Simulation summary

VCr2Co4Rh (space group I4/mmm, no. 139) by PBEsol => ρ 9.349 g/cm3, mean nearest-neighbor separation 2.492 Å, a 4.985 Å, c 7.056 Å, average nearest-neighbor distance around Rh (CN = 12) 2.493 Å, average nearest-neighbor distance around Co (CN = 12) 2.493 Å
Mg2GaAl2InO8 (space group Cm, no. 8) by HSE06 => ρ 4.741 g/cm3, mean nearest-neighbor separation 1.912 Å, a 10.17 Å, lattice parameter b 5.869 Å, c 5.906 Å, cell angle beta (conventional cell) 124.4 deg